DFT results

Calculations on α-Ga2O3 (R-3c) doped with Hf on 6.25% of the Ga sites (2.6×10²¹ cm⁻³) (periodic dopants in the neutral charge state, lattice vectors of the r2SCAN-relaxed undoped host, spin-orbit effects omitted) with LAK on r2SCAN geometries (remark: not checked against measurements) yield a carrier group velocity at the Fermi surface divided by that of the pristine host band, corrected for the array's zone folding of 0.91, a retained spectral weight (unfolded band, Fermi surface) of 87 %, a fraction of the band's weight on hafnium at the Fermi surface of 6.5 % and a contribution of the replaced host atom to the band at the Fermi surface before doping of 3.3 %.